Q: What does harmonic transition-state theory on r2SCAN+rVV10//rev-vdW-DF2 give for CH2NH* dissociating to CHNH* + H* on Al/Cu-terminated θ-CuAl2(101) (remark: the same calculation in rev-vdW-DF2 missed its lab check on barriers)?
A: The log10 of the forward rate constant in s⁻¹ (200 °C) is 3.4, the log10 of the forward rate constant in s⁻¹ (300 °C) is 5.2, the log10 of the forward rate constant in s⁻¹ (400 °C) is 6.5, the log10 of the backward rate constant in s⁻¹ (300 °C, per site at unit coverages) is 6.0 and the log10 of the reaction probability per collision from the gas (300 °C) is 0.0.

Q: What does harmonic transition-state theory on optB88-vdW//rev-vdW-DF2 give for the step in which adsorbed Al(CH3)3 and adsorbed NiCl2 react to give adsorbed Al(CH3)3Cl and adsorbed NiCl on Al-terminated Ni2Al3(10-11) (remark: the same calculation in rev-vdW-DF2 missed its lab check on barriers; further bonds break past the saddle)?
A: The log10 of the forward rate constant in s⁻¹ (200 °C, per site at unit coverages) is 5.2, the log10 of the forward rate constant in s⁻¹ (300 °C, per site at unit coverages) is 6.4, the log10 of the forward rate constant in s⁻¹ (400 °C, per site at unit coverages) is 7.2 and the log10 of the backward rate constant in s⁻¹ (300 °C, per site at unit coverages) is 6.5.

Task: estimate the harmonic transition-state theory on RPBE//rev-vdW-DF2 result for HCHO(ads) → CH2(ads) + O(ads) on Rh(111) at a PF3 precoverage of 3.0 nm⁻² (surface cell area 1.01 nm²).
Answer: log10 of the forward rate constant in s⁻¹ (200 °C) 1.8, log10 of the forward rate constant in s⁻¹ (300 °C) 3.8, log10 of the forward rate constant in s⁻¹ (400 °C) 5.2 and log10 of the backward rate constant in s⁻¹ (300 °C, per site at unit coverages) 1.7

Q: What does harmonic transition-state theory on RPBE//rev-vdW-DF2 give for the splitting of surface-bound SiH3Cl into surface-bound SiH3 and one chlorine adatom on the Si termination of C54-TiSi2(111) precovered with CH3CH(CH3)O at an areal density of 4.4 nm⁻² (surface cell area 1.36 nm²) (remark: the surface itself rearranges; the layer rearranges into a lower form than its reference; an adsorbed state may be short-lived; the layer has a lower arrangement that the search missed; the saddle has no imaginary mode on a rigid slab; counts from the reactant's rearranged layer; the top may be too high, as its layer is in a higher form than the reactant's; the search may have missed a lower arrangement of the layer; further bonds break past the saddle)?
A: The log10 of the forward rate constant in s⁻¹ (200 °C) is -6.4, the log10 of the forward rate constant in s⁻¹ (300 °C) is -3.6 and the log10 of the forward rate constant in s⁻¹ (400 °C) is -1.6.

Task: estimate the harmonic transition-state theory on r2SCAN+rVV10//rev-vdW-DF2 result for breakdown of CH2C already adsorbed on iridium (100) into CH2* and adsorbed C (remark: the same calculation in rev-vdW-DF2 missed its lab check on barriers).
Answer: log10 of the forward rate constant in s⁻¹ (200 °C) -1.4, log10 of the forward rate constant in s⁻¹ (300 °C) 1.2, log10 of the forward rate constant in s⁻¹ (400 °C) 3.0 and log10 of the backward rate constant in s⁻¹ (300 °C, per site at unit coverages) -1.0

Task: estimate the harmonic transition-state theory on rev-vdW-DF2 result for the reaction Ru(tmm)(CO)3* → Ru(CH2C(CH)CH2)(CO)3* + H* on Al-terminated RuAl(100) precovered with 6.2 CH3 per nm² (1.61 nm² cell, tmm: trimethylenemethane) (remark: this method missed its lab check on clean surfaces' barriers; the barrier may be too high, as the path starts above the reactants' lowest state; the barrier may be too low, as DFT didn't follow the whole path; may be too fast, as any rise to the separated fragments isn't counted).
Answer: log10 of the forward rate constant in s⁻¹ (200 °C) -3.8, log10 of the forward rate constant in s⁻¹ (300 °C) -0.8, log10 of the forward rate constant in s⁻¹ (400 °C) 1.3 and log10 of the reaction probability per collision from the gas (300 °C, if the layer doesn't block it) -13.6

Q: What does harmonic transition-state theory on RPBE//rev-vdW-DF2 give for HCHO* → HCO* + H* on acac-precovered Mo(110) (2.3 acac/nm²) (1.75 nm² cell, acac: acetylacetonate) (remark: the layer has a lower arrangement that the search missed)?
A: The log10 of the forward rate constant in s⁻¹ (200 °C) is 13.0, the log10 of the forward rate constant in s⁻¹ (300 °C) is 13.1 and the log10 of the forward rate constant in s⁻¹ (400 °C) is 13.1.

Q: What does harmonic transition-state theory on r2SCAN+rVV10//rev-vdW-DF2 give for the reaction CF* → C* + F* on Ru(0001) precovered with 3.9 C per nm² (1.02 nm² cell) (remark: the same calculation in rev-vdW-DF2 missed its lab check on clean surfaces' barriers; the layer rearranges into a higher form than its reference, and a lower one may exist; the search may have missed a lower arrangement of the layer)?
A: The log10 of the forward rate constant in s⁻¹ (200 °C) is -1.3, the log10 of the forward rate constant in s⁻¹ (300 °C) is 1.2, the log10 of the forward rate constant in s⁻¹ (400 °C) is 2.9 and the log10 of the backward rate constant in s⁻¹ (300 °C, per site at unit coverages) is 2.2.